Sr_{Zr}–V_{O} in monoclinic ZrO2 (in its lowest form at each charge) was studied in DD-r2SCAN (remark: not checked against measurements), where its acceptor ionization energy (0/-1) equals 4.65 eV, its pressure coefficient of the energy separation from the VBM up to the (0/-1) level equals 2 meV/GPa and its pressure coefficient of EC − ε(0/-1) equals 0 meV/GPa.
Within r2SCAN+rVV10, perovskite BaTiO3 with 1 Bi for Ba and 1 Na for Ba in 8 formula units (lowest arrangement found, stress-free, space group Cm, pseudocubic axes a ≤ b ≤ c) (remark: not checked against measurements; functionals give different space groups) is found to have a lattice constant a of 3.936 Å, a b lattice parameter of 3.936 Å, a lattice constant c of 4.104 Å, a formula unit volume Vfu of 63.57 Å^3 and an average cation–anion–cation bond angle between linked octahedra of 170.1 degrees.
Within r²SCAN, an O atom (bonded to 3 In and 1 Zn; 2.96 Å from the defect) (the lower in coupling of 2 such) at an O vacancy with one H 3.8 Å away (charge -1; as H on metal; the missing O was bonded to 1 Ga and 2 Zn; the metals nearest to the vacant site are In at 1.6 Å, In at 1.8 Å, Zn at 1.9 Å, Zn at 3.5 Å and In at 3.6 Å) in amorphous In-Ga-Zn oxide (In:Ga:Zn = 5:1:3) (remark: such values missed their lab check; a learned potential made the glass; it may ionize in a larger cell; metals trap two of the electrons, and in HSE06 such forms are almost never as stable as charge +1) is found to have a ¹⁷O NMR quadrupolar coupling parameter C_Q of 0.84 MHz and an asymmetry parameter η of the electric field gradient tensor of 0.37.
thermally activated ALD of Ir on iridium (111) with an Ir(hexafluoroacetylacetonato)(CO)2 half-cycle followed by the H2 half-cycle (doses: 10 Pa for 2 s then 100 Pa for 10 s, with 5 s purges, hfac: hexafluoroacetylacetonate) was studied in a mean-field microkinetic model on rev-vdW-DF2 (worse than guessing on published processes) (remark: this model missed its lab check; the model has no sink for the precursor's carbon, so any that stays limits growth; self-limited growth, with solid C favoured), where its net Ir deposition per ALD cycle at 200 °C equals 0.72 atoms/nm², its net Ir deposition per ALD cycle at 300 °C equals 2.0 atoms/nm² and its net Ir deposition per ALD cycle at 400 °C equals 2.3 atoms/nm².
the product complex of the gas-phase protolysis Rh(C2H4)2Cp + CH3SH → Rh(C2H4)2(CH3S) + CpH (singlet) was studied in ωB97X-D3(BJ), where its entropy relative to the separated reactants at 298 K and 1 bar equals -191.8 J/(mol K) and its total Hirshfeld charge of the reactant 1 fragment equals 0.25 e.
one Br atom on free-standing single-layer 1H-WSe2 with an opposite-face Se divacancy of minimal separation was studied in rev-vdW-DF2 on r2SCAN+rVV10 geometries (remark: r2SCAN+rVV10 missed the one such barrier measured; bonds of the sheet break open; new bonds form within the sheet; an electronic state is unsure; the atom probably desorbs more easily than it passes; partly strain, at r2SCAN+rVV10's lattice constant), where its energy barrier for passing through the sheet from the landing site equals 3.10 eV.
interstitial H near the interfaces of HfO2 over SiO2 on Si(001) (0.5 Å into the amorphous SiO2 from interface 4, the lower (001) face of Si against SiO2, bonded to 1 O at charge +1, bonded to 1 Si at charge -1) was studied in r²SCAN (remark: one site in one model; a metastable level in HSE06; its rebonding leaves an atom further out short of a bond; its depth differs with its charge; the same calculation in HSE06 missed its lab check), where its +1/0 CTL with respect to the VBM of Si equals 0.72 eV.
Within a collision-limit estimate on r2SCAN-D4//PBE0-D3(BJ), the gas-phase reaction Hf(OMe)3(SH) → Hf(OMe)3 + SH (remark: not checked against measurements) is found to have a log10 k∞ (s⁻¹), upper bound, 200 °C of -24.9, a log10 k∞ (s⁻¹), upper bound, 300 °C of -17.4 and a log10 k∞ (s⁻¹), upper bound, 400 °C of -12.1.
Within harmonic transition-state theory on optB88-vdW//rev-vdW-DF2, the reaction Ti(CH3CH(CH3)O)* + H* → Ti* + CH3CH(CH3)OH* on Si/Ti-terminated C54-TiSi2(131) (axes a < b < c) (remark: the same calculation in rev-vdW-DF2 missed its lab check on barriers; the saddle is only one stage's, and another may be higher; DFT didn't follow the whole path) is found to have a lg(kf/s⁻¹) at 200 °C, site-normalised, unit coverages of -13.0, a lg(kf/s⁻¹) at 300 °C, site-normalised, unit coverages of -8.3, a lg(kf/s⁻¹) at 400 °C, site-normalised, unit coverages of -5.1 and a common logarithm of the rate constant of the back reaction in s⁻¹ per site, at 300 °C and unit coverages of 4.2.
Within GGA-PBEsol, Sc-substituted polar orthorhombic ZrO2 with Sc on 12.5% of cation sites and 3.12% of the O sites vacant to compensate it ((111) film at 0% biaxial strain, one quasi-random Zr28Sc4O62 cell, lowest unconstrained path found for polarization reversal in 32 formula units) (remark: not checked against measurements; the polar phase is strongly distorted) is found to have a transition-state energy for polarization switching, relative to the initial polar state of 8.5 meV per formula unit.
Within DD-RSH-CAM, the point defect Hf_{Ga} in ordered Ga0.5Al0.5Sb in P-4m2 (an ordered alloy) is found to have a closest hafnium–antimony distance, charge state +1 of 2.78 Å, an off-center displacement of Hf (charge state +1) of 0.05 Å, a closest hafnium–antimony distance, charge state 0 of 2.78 Å and an off-center displacement of Hf (charge state 0) of 0.04 Å.
Within DD-PBE0 on HSE06 geometries, S_{O}–Sn_{Si} in α-quartz SiO2 (charge +3, spin 1/2, about C1 symmetry) is found to have a spin population summed over all O atoms of 0.34 electrons, a spin population summed over all S atoms of 0.66 electrons, a spin population summed over all Si atoms of 0.00 electrons and a spin population summed over all Sn atoms of 0.00 electrons.
Within r2SCAN on r2SCAN+rVV10 geometries, a free-standing (10-10) film of hexagonal La2O3, space group P-3m1, 4 cation layers thick (indexed on a 3.9 × 3.9 × 6.1 Å cell, 2×1 cell, with 5 H2O taken up on each face per 48 Å² cell) (remark: not checked against measurements) is found to have an energy relative to bulk hexagonal (P-3m1) phase and free H2O at 0 K of -410.2 meV per cation.
An O vacancy (charge +2) in non-crystalline In-Ga oxide of metal composition In:Ga = 2:1 was studied in r²SCAN (remark: not checked against measurements; a learned potential made the glass; without the cell's charged background, about 0.2 eV higher per unit of positive charge; with the core hole its sign may differ; some sites aren't minima in HSE06; some sites include a lasting rearrangement of the glass), where its initial-state O 1s ⟨EB(with defect) − EB(without defect)⟩ over the same O atoms within 4 Å of the defect (average of 35 sites) equals 0.18 eV, its lowest of 35 per-site averages of the initial-state O 1s XPS binding energy shift for oxygen within 4 Å of the defect, with respect to the same atoms in its absence equals -0.15 eV and its initial-state ΔEB(O 1s) (mean for the defect's O neighbors within 4 Å, referenced to the same atoms in the defect-free cell, highest of 35 sites) equals 0.38 eV.
the surface reaction SiHCl3_ad → SiHCl2_ad + Cl_ad on Si-terminated Mo3Si(110) in the presence of 14.8 coadsorbed F per nm² (1.35 nm² cell) was studied in rev-vdW-DF2 (remark: the layer has a lower arrangement that the search missed; the barrier may be too high, as the path starts above the reactants' lowest state; the surface itself rearranges; counts from the reactant's rearranged layer; the top may be too high, as its layer is in a higher form than the reactant's; may include a further rebuilding of the surface; a lower path may have been missed), where its length of the breaking Cl-Si bond in the transition state equals 2.44 Å, its TS imaginary mode frequency with a frozen slab (absolute value) equals 57 cm-1, its q_Bader(ads) at the TS equals -0.14 e and its zero-point energy correction to the forward activation energy equals -0.01 eV.
Within PBEsol on HSE06 geometries, the point defect Ta_{Al} in Al1 N1 (charge +1, spin 1/2, about Cs symmetry) is found to have a spin population summed over all Al atoms of 0.15 electrons, a spin population summed over all N atoms of 0.25 electrons and a spin population summed over all Ta atoms of 0.60 electrons.
Ga_{Mg}–Na_{Mg} in Mg1 O1 (in its lowest form at each charge) was studied in HSE (remark: the pair may not be bound; not checked against measurements), where its CTL (0/-2) referenced to the valence band edge, cell volume changed hydrostatically by -1.5% equals 6.198 eV, its CTL (0/-2) referenced to the valence band edge, cell volume changed hydrostatically by +1.5% equals 5.915 eV, its defect level (0/-2) above Ev with -2% biaxial strain in the (001) plane, in the energetically preferred orientation equals 6.274 eV, its defect level (0/-2) above Ev with +2% biaxial strain in the (001) plane, in the energetically preferred orientation equals 5.781 eV, its ε(0/-2) − E_VBM for the lowest-energy orientation under [110] uniaxial stress at -1% strain equals 6.080 eV and its ε(0/-2) − E_VBM for the lowest-energy orientation under [110] uniaxial stress at +1% strain equals 5.942 eV.
initially bare NiSi(010), in the setting Pnma, whose b is the shortest axis, after adsorbing 3.5 O per nm² (1.13 nm² cell) was studied in r2SCAN+rVV10 (remark: a rebuilt layer, which a real surface needn't reach; from a provisional projection; the starting surface has a lower form), where its ⟨ICOHP⟩ before modification (intact back bonds to Ni and Si, surface Si receiving 1 added O) equals -2.22 eV and its average ICOHP per intact back bond to Ni or Si on the modified surface, for surface Si coordinated by 1 added O equals -2.20 eV.
Within ωB97M-V//ωB97X-D3(BJ), the gas-phase dissociative ionization e⁻ + Co(CO)2(NO)(NMe3) → Co(CO)2(NMe3)⁺ + NO + 2 e⁻ (remark: not checked against measurements; spin-contaminated) is found to have a thermochemical reaction threshold ΔE(0 K) of 7.30 eV.
Cl_{S}–Nb_{Mo} in molybdenite (MoS2) in P6_3/mmc (2H polytype, at the measured lattice, charge 0, atom: Cl with 2 Mo at 2.47 Å, 1 Nb at 2.50 Å and 5 S at 3.17 to 3.19 Å, part of the defect) was studied in HSE06 ΔSCF on r2SCAN geometries (remark: such values missed their lab check, which had only other elements), where its ΔEB(Cl 2p) relative to Cl_S (q = +1) equals -0.52 eV.
Within DD-r2SCAN, N_{O}–Ta_{Hf} in baddeleyite-type HfO2 (on the O site with 3 Hf neighbours at a mean 2.08 Å, net spin 0 μB at charge +2 and 1 μB at charge +1) (remark: one charge is never the lowest (negative U); a lower electronic state was found; the carrier changes its orbital on the way; one vibration describes it poorly; from an extrapolated curve; such barriers missed their lab check, and real ones can be far lower) is found to have an electron capture barrier Eb (classical, CCD, initial charge state q = +2) of 0.05 eV.
interstitial O near the interface of amorphous HfO2 on amorphous Al2O3 (1.5 Å into the amorphous Al2O3 from interface 1, bonded to 2 O at charge +2, bonded to 2 Al + 1 Hf at charge -2) was studied in HSE (remark: one site in one model; a metastable level; not converged with the cell's size; this method missed its lab check; includes rebonding), where its E − EV of amorphous HfO2 for the vertical -1 → -2 transition equals 3.42 eV, its lattice relaxation energy following the vertical -1 → -2 transition equals 2.16 eV and its total mass-weighted displacement, -1/-2 equals 6.0 amu^½ Å.
Within r²SCAN, an O atom (bonded to 1 In and 2 Ga; 2.91 Å from the defect) at interstitial H (charge +1; as a hydroxyl; nearest metals Ga at 2.3 Å, Ga at 2.4 Å, Ga at 2.7 Å, Ga at 3.0 Å and Ga at 3.0 Å) in amorphous In-Ga-Zn-O (In:Ga:Zn = 1:4:1) (remark: not checked against measurements; a learned potential made the glass; without the cell's charged background, about 0.2 eV higher per unit of positive charge; with the core hole its sign may differ) is found to have an O 1s BE shift (initial state only) vs. mean O BE of the defect-free film of 0.00 eV and an initial-state O 1s core-level binding energy shift relative to the same atom in the defect-free structure of 0.04 eV.
the reaction Hf(MeCp)2* → Hf(MeCp)* + (MeCp)* on Hf/N-terminated HfN(100) was studied in harmonic transition-state theory on RPBE//rev-vdW-DF2 (remark: only an estimate, as no saddle converged), where its lg(k_fwd/s⁻¹) at 200 °C equals 6.3, its lg(k_fwd/s⁻¹) at 300 °C equals 7.6, its lg(k_fwd/s⁻¹) at 400 °C equals 8.4 and its common logarithm of the rate constant of the back reaction in s⁻¹ per site, at 300 °C and unit coverages equals 5.0.